Computed values

HfNb11(010) surface in #65, 13.9 Å film by r2SCAN+SOC -> work function 4.58 eV
Sc2InS, thin (11-20)-oriented layer, about 9 Å thick (on the ordered crystal's own axes), with Se for the outermost S by HSE06 -> work function 2.99 eV
Zr2Si(100) surface in #139, 7.7 Å film by r2SCAN+rVV10 -> work function 3.59 eV
TiPd7Cu4(10-10) surface in #164, 7.4 Å film by r2SCAN -> work function 4.94 eV
SrIrZn2(11-20) surface in #166, 4.3 Å film by r2SCAN -> work function 3.09 eV
VMn5Ga4(110) surface in #123, 4.0 Å film by r2SCAN (remark: doubtful) -> work function 4.57 eV
Y5Sc4Rh4(101) surface in #87, 11.8 Å film by vdW-DF3-opt2 -> work function 3.29 eV
NbSn2 in I4/mcm, (101) surface, 8.6 Å film by LDA -> work function 4.55 eV
Fe5Co2Pt2Ni(110) surface in #99, 5.7 Å film by r2SCAN -> work function 4.86 eV
Ba2Sr6Ca(100) surface in #12, 18.7 Å film by PBEsol -> work function 2.50 eV
Au4ZnGe(010) surface in #70, 6.7 Å film by HSEsol -> work function 4.89 eV
MgPt5Ag2(100) surface in #139, 7.9 Å film by PBEsol -> work function 5.02 eV
Ni3Al(100) surface in #59, 6.1 Å film by r2SCAN -> work function 5.00 eV
LaSc2In3(110) surface in #123, 10.2 Å film by r2SCAN -> work function 3.44 eV
CuAu2Te4(001) surface in #12, 12.1 Å film by AM05 -> work function 4.61 eV
Ti5Ru6As(001) surface in #71, 19.3 Å film by r2SCAN+D3(BJ) -> work function 4.64 eV
Fe5NiAl6 in Cmmm, (010) surface, 18.1 Å film by PBEsol -> work function 4.72 eV
Ni8Sn2Sb(001) surface in #71, 16.4 Å film by PBEsol -> work function 4.61 eV
SrCaAg(110) surface in #12, 12.1 Å film by r2SCAN -> work function 2.50 eV
Au4Cu5Zn(110) surface in #12, 11.2 Å film by r2SCAN -> work function 4.72 eV
La3Pt2In3(10-10) surface in #189, 20.2 Å film by AM05 -> work function 2.37 eV
Co3NiO8 in #166, atomically thin sheet, 1 layer by LDA -> work function 7.92 eV
ordered GaTe0.5S0.5, germanium substituting for gallium (next to 1 Ga, 1 S and 2 Te) in a sheet, 1 in 16 by WC (remark: doubtful) -> work function 4.04 eV
HfNb2Si2(100) surface in #127, 3.4 Å film by PBEsol -> work function 4.29 eV